Simulation summary

Compound  Space group  Case  Method  Remark  Result
MoSi7C8  R3m  N substituting for C (site 1 of 8), 12.5% N  DFT (r2SCAN)  -  D(E) averaged from about 0.4 eV below to about 0.4 eV above E_F 0.179 states/eV per atom
MnP-type PdGe  Pnma  (001) surface, 9.3 Å film  DFT (PBEsol)  doubtful  D(E) averaged from about 0.2 eV below to about 0.2 eV above E_F 0.469 states/eV per atom
Al3InN4  P-43m, #215  neutral N_{i}, 32-atom supercell, referenced to the pure elements  revPBE+D3(BJ)  doubtful: it includes the strain energy of another functional's geometry  defect formation energy 3.45 eV
InB3P2Sb2  R3m, #160  Sn_{In}, 1 in every 4 substituted  DFT (PBE)  -  substitutional energy 0.66 eV
ReSTe  R3m, #160  -  DFT (PBEsol)  doubtful: it includes the strain energy of another functional's geometry  heat of formation -0.09 eV atom⁻¹
palladium diarsenide  I4/mmm, #139  free-standing 2D crystal, 1 layer thick  LDA (VWN)  doubtful  D(E) averaged from about 0.2 eV below to about 0.2 eV above E_F 0.211 states/eV per atom
fluorite-type strontium difluoride  -  O_{F}, 1 in every 16 substituted  DFT (PBEsol)  -  calculated largest gap near E_F 5.471 eV; calculated highest occupied to lowest unoccupied eigenvalue gap 0.000 eV
Sn2Ge2HfSi3O16  Pmm2, #25  -  DFT (r2SCAN)  -  atomic volume 9.8 Å³ per atom
TiSi  Cmmm  -  WC  -  atomic volume 14.3 Å³ per atom
ZrTiSi4  Pmmn, #59  (010) slab, 5.4 Å thick  PBE+rVV10L  -  electron work function 4.43 eV
Ge2Si3C3Sn2  P3m1, #156  N_{C} (site 1 of 3), 1 in every 9 substituted  DFT (r2SCAN)  -  D(E) averaged from about 0.4 eV below to about 0.4 eV above E_F 0.127 states/eV per atom
HgZn5Te6  Cm, #8  (010) slab, 19.5 Å thick  DFT (PBEsol)  -  calculated direct band gap 1.180 eV